| Compound | Symmetry | Theory | net magnetization [Bohr magnetons per atom] |
|---|---|---|---|
| double perovskite CaMnTi2O6 | P4_2mc | r²SCAN+U | 0.00 |